Simulation summary

We ran r2SCAN on the (110) surface of Er₂Ru₃Ge₅ [Ibam, #72] (terminated by a half layer of Er over Ge) and found that its work function Φ is 3.82 eV.
We ran r2SCAN on the (0001) surface of ZrOs₂ [P6₃/mmc, #194] (terminated by Zr over 3 Os) and found that its work function Φ is 2.55 eV.
When the (010) surface of Y₃HfN₄ [Cmmm, #65] (terminated by YHfN₂ over N) is calculated with r2SCAN, the work function Φ is 1.95 eV.
We ran r2SCAN on the (001) surface of MgRhCuAu [Pmmm, #47] (terminated by MgRh over CuAu) and found that its work function Φ is 4.46 eV.
We ran r2SCAN+rVV10 on the (001) surface of La3BiAsO [P21/m] (ending in Bi over La) and found that its work function Φ is 3.43 eV.
We ran r2SCAN on the (001) surface of manganese aluminum germanide (MnAlGe) [Pnma, #62] (terminated by Al over Ge) and found that its work function Φ is 4.08 eV.
We ran r2SCAN on the (100) surface of La₂₁Mn₈C₁₂Bi₇ [Fm3̄m, #225] (terminated by 2 C over 4 La) and found that its work function Φ is 2.73 eV.
When the (101) surface of CaPtAl [Pnma, #62] (terminated by Ca over Pt) is calculated with r2SCAN, the work function Φ is 2.83 eV.
When the (111) surface of Mn₂RuSi [F4̄3m, #216] (terminated by a half layer of Mn over Si) is calculated with r2SCAN, the work function Φ is 3.71 eV.
We ran r2SCAN on the (101) surface of Nb₃Au₂ [I4/mmm, #139] (terminated by Nb over Nb) and found that its work function Φ is 3.76 eV.
We ran r2SCAN on the (001) surface of LaPdAuGe2 [P4/nmm] (ending in half a plane of Au over Ge) and found that its work function Φ is 4.51 eV.
We ran r2SCAN on the (112̄0) surface of Hf₂Fe₁₂P₇ [P6̄, #174] (terminated by Fe over Fe₂P) and found that its work function Φ is 4.19 eV.
We ran r2SCAN on the (100) surface of Ni2CuAl3 [P4/mmm] (ending in half a plane of Ni2Cu over 3 Al) and found that its work function Φ is 4.57 eV.
When the (001) surface of Ca₈In₃ [P1̄, #2] (terminated by 2 Ca over Ca) is calculated with r2SCAN, the work function Φ is 2.66 eV.
When the (101) surface of LaNiRuB₂ [I4̄m2, #119] (terminated by a half layer of La over Ru) is calculated with r2SCAN, the work function Φ is 3.01 eV.
When the (101̄1) surface of W₆Fe₇ [R3̄m, #166] (terminated by W over 2 Fe) is calculated with r2SCAN, the work function Φ is 4.46 eV.
When the (110) surface of C15 ZrW₂ (terminated by ZrW over W) is calculated with r2SCAN, the work function Φ is 3.95 eV.
We ran r2SCAN on the (011) surface of LaYNiPd [Amm2] (ending in half a plane of Y over Pd) and found that its work function Φ is 3.10 eV.
We ran r2SCAN on the (112̄0) surface of ternary skutterudite Rh₂Ge₃Se₃ (terminated by a half layer of Rh₄Ge₂Se₂ over Ge₂Se₂) and found that its work function Φ is 4.61 eV.
We ran r2SCAN on the (103) surface of GdAu₂Si₂ [I4/mmm, #139] (terminated by Au over Si) and found that its work function Φ is 4.31 eV.
We ran r2SCAN on the (110) surface of Y₂Ir₃Si₅ [Ibam, #72] (terminated by a half layer of Y over 2 Si) and found that its work function Φ is 4.09 eV.
We ran r2SCAN on the (111) surface of A15 V₃Ge (terminated by 3 V over Ge) and found that its work function Φ is 3.86 eV.
We ran r2SCAN on the (013) surface of Sc₃Mg₄Al [Immm, #71] (terminated by a half layer of Al over Mg) and found that its work function Φ is 3.47 eV.
We ran r2SCAN on the (101̄2) surface of AgIrSbO₆ [P3̄1c, #163] (terminated by 2 O over 2 O and IrSb) and found that its work function Φ is 6.66 eV.
We ran r2SCAN on the (111) surface of FeNi₇ [Fm3̄m, #225] (terminated by FeNi₃ over 4 Ni) and found that its work function Φ is 5.07 eV.
When the (111) surface of cubic Laves phase CaPd₂ (terminated by a half layer of Pd over Ca) is calculated with r2SCAN, the work function Φ is 2.82 eV.
When the (110) surface of CaFe₄Al₈ [I4/mmm, #139] (terminated by 2 Al over 2 Al and 2 Fe) is calculated with r2SCAN, the work function Φ is 4.06 eV.
When the (100) surface of L21 MgNi₂Sn (terminated by 2 Ni over MgSn) is calculated with r2SCAN, the work function Φ is 4.51 eV.
We ran r2SCAN+rVV10 on the (011) surface of CaY₄Bi₅ [Immm, #71] (terminated by Ca over Bi) and found that its work function Φ is 3.36 eV.
When the (101̄4) surface of Sc₁₆O₁₅ [R3̄m, #166] (terminated by Sc₈O₈ over Sc₈O₇) is calculated with r2SCAN, the work function Φ is 2.47 eV.
We ran r2SCAN on the (001) surface of MnCo₃Ga₄ [P4/mmm, #123] (terminated by a half layer of Mn over Ga) and found that its work function Φ is 3.99 eV.
We ran r2SCAN on the (001) surface of SrPd₂Ge₂ [I4/mmm, #139] (terminated by Ge over 2 Pd) and found that its work function Φ is 4.55 eV.